First-principles data

[r2SCAN with half a core hole] amorphous InGaZnO4, O atom (neighbours Zn at 1.94 Å (which has 4 O), Zn at 2.08 Å (6 O), In at 2.10 Å (6 O), Zn at 2.13 Å (5 O)), defect-free, quenched sample 7, 1 eV broadening, energy scale calibrated to ZnO's measured peak (remark: such values missed their lab check; a learned potential made the glass): O K-edge absorption onset at a cross section of 0.25 Mb = 531.39 eV, center of mass of the O K-edge XAS spectrum between 528 and 548 eV = 538.82 eV, oxygen K-edge absorption peak energy (1st of 3 peaks) = 533.6 eV, O K-edge photoabsorption peak location (no. 2 of 3) = 535.6 eV, oxygen K-edge NEXAFS peak position (3rd peak out of 3) = 541.3 eV